{"compound": "Ba₂CuO₂(BO₃)", "space_group": "I4̄2m, #121", "method": "r2SCAN", "formation energy [eV/atom]": -2.32}
{"compound": "Sc₂B₃N₅", "space_group": "P2₁, #4", "system": "no spin", "method": "r2SCAN", "density [g/cm³]": 3.00, "cohesive energy [eV/atom]": 6.62}
{"compound": "K₂HgZnH₄", "space_group": "I4̄2m, #121", "system": "(213) facet", "method": "r2SCAN", "remark": "perhaps lowered by a distortion", "surface energy [J/m2]": 0.17}
{"compound": "BaAcGe₃", "space_group": "I4̄2d, #122", "method": "r2SCAN", "volume [Å³/atom]": 30.5}
{"compound": "Co₂Rh₄Be₃Al₂", "space_group": "I4mm, #107", "method": "r2SCAN", "volume [Å³/atom]": 11.4}
{"compound": "Zn₃B₄Sb₅", "space_group": "P1, #1", "method": "the learned potential PET-MAD, at its own relaxed structure and not DFT's", "volume in a learned potential, at its own relaxed structure [Å³ per atom]": 20.37, "formation energy in a learned potential, at its own relaxed structures [eV per atom]": 0.087, "energy above rivals in a learned potential, at its own relaxed structures [meV per atom]": 151}
{"compound": "rutile MgF2", "space_group": "P42/mnm", "method": "SCAN", "formation energy [eV/atom]": -3.88, "lab value": "formation enthalpy -1123.4 kJ/mol (298 K)"}
{"compound": "Ti₆NH", "space_group": "P3̄1c, #163", "method": "r²SCAN+DMFT at 600 K with a fixed double counting, paramagnetic", "paramagnet's gap by DMFT [eV]": 0.0, "mass enhancement by DMFT": 1.18, "electronic heat capacity coefficient γ by DMFT, per formula unit [mJ/(mol K²)]": 15.6, "largest instantaneous local moment along one axis by DMFT [μB]": 1.60, "paramagnet's largest lasting local moment along one axis by DMFT [μB]": 0.11}
{"compound": "CGT (CrGeTe₃)", "space_group": "Fdd2, #43", "method": "r²SCAN+rVV10", "bulk modulus [GPa]": 40, "lab value": "CrGeTe3 (R-3): bulk modulus 48 GPa (298 K, Birch-Murnaghan fit with pressure derivative 4, high-pressure XRD)"}
{"compound": "TbMo₂Fe₁₀", "space_group": "Immm, #71", "method": "r2SCAN", "formation energy [eV/atom]": 0.06}
{"compound": "InMo₃N₅", "space_group": "Cmcm, #63", "method": "r2SCAN", "volume [Å³/atom]": 11.2}
{"compound": "BeSn2N2", "space_group": "Pm", "method": "r²SCAN+rVV10", "volume [Å³/atom]": 14.2}
{"compound": "HfPtCu", "space_group": "Pnma", "system": "(110) surface", "method": "r2SCAN", "surface energy [J/m2]": 2.16}
{"compound": "Nb₃Mn₃ZnSi₂", "space_group": "Pnma, #62", "system": "(101) facet", "method": "r2SCAN", "work function [eV]": 4.06}
{"compound": "D8m pentamolybdenum trisilicide", "system": "(301) facet", "method": "r2SCAN", "work function [eV]": 4.42}
{"compound": "Ba₄Mn₂TaSbO₁₁F", "space_group": "I4₁md, #109", "system": "(110) facet", "method": "r2SCAN", "surface energy [J/m2]": 1.05}
{"compound": "LiZn₂CoMn₂O₈", "space_group": "C222₁, #20", "method": "r²SCAN+U", "remark": "the magnetic order is undecided", "net magnetic moment [μB/atom]": 0.43}
{"compound": "MgNb₄FeGa₁₈", "space_group": "Cmmm, #65", "method": "r2SCAN", "calculated band gap [eV]": 0.00}
{"compound": "AgZnGaSe₃", "space_group": "Cm, #8", "method": "r²SCAN+rVV10", "bulk modulus [GPa]": 63}
{"compound": "MgAl₂ZrN₄", "space_group": "Pc, #7", "method": "r2SCAN", "shear modulus [GPa]": 78, "Young's modulus [GPa]": 202}
{"compound": "Ca₅Bi₆NiO₁₂Cl₆", "space_group": "Pm, #6", "method": "r²SCAN+rVV10", "formation energy [eV/atom]": -2.09}
{"compound": "SrMoC", "space_group": "Cmm2, #35", "method": "r2SCAN", "volume [Å³/atom]": 25.3}
{"compound": "Co4Ni4Pd", "space_group": "Cmcm", "method": "r²SCAN+DMFT at 600 K with a fixed double counting, paramagnetic", "paramagnet's gap by DMFT [eV]": 0.0, "largest instantaneous local moment along one axis by DMFT [μB]": 1.64, "paramagnet's largest lasting local moment along one axis by DMFT [μB]": 0.95}
{"compound": "HfTa₂W₄", "space_group": "P1, #1", "method": "r2SCAN", "volume [Å³/atom]": 17.4}